With r2SCAN meta-GGA, we obtain for orthorhombic MgSiPAs (I2₁2₁2₁, #24) (remark: without LO-TO splitting) a highest optical phonon frequency at Γ of 464 cm^-1.

Calculations on trigonal PbCaSO₆ (P312, #149) with DFT (PBEsol) yield a static k value of 15.7.

With r2SCAN-L, we obtain for cubic PtLi₂Sb (F4̄3m, #216) a calculated electronic band gap of 0.00 eV.

With SevenNet-0 (machine-learned potential), we obtain for orthorhombic AgCuBa (Amm2, #38) a highest zone-center phonon frequency of the computed cell of 128.9 cm^-1 and a mixing energy relative to BaAg₂ and BaCu₂ in the P6/mmm structure of 29.77 meV atom⁻¹.

With rigid-ion Morse (force field), we obtain for LiZn2ScO4 (I-42m) a volume of 12.2 A^3/atom.

Calculations on orthorhombic Al₂ScIn₃Sb₆ (Pmm2, #25) with r2SCAN meta-GGA yield a direction-averaged hole mass m_h (harmonic mean) of 0.267 m_0, an arithmetic mean of the Voigt and Reuss shear moduli of 19.06 GPa, a Young's modulus E in the Hill approximation of 50.42 GPa, a ν (Hill average) of 0.323 and a longitudinal sound speed in the polycrystalline material of 3.864 km/s.

With GAM, we obtain for hexagonal SnInCu₆ (P6̄m2, #187) a calculated electronic band gap of 0.00 eV.

Calculations on monoclinic BiLaNa₂Te₃S (Pm, #6) with r2SCAN meta-GGA yield a crystallographic density D_x of 5.266 g/cc, an average nearest-neighbor distance of 2.994 Å, an a of 7.795 Å, a unit cell dimension b of 4.426 Å, a c of 7.872 Å and a lattice parameter β (conventional cell) of 110.1 deg.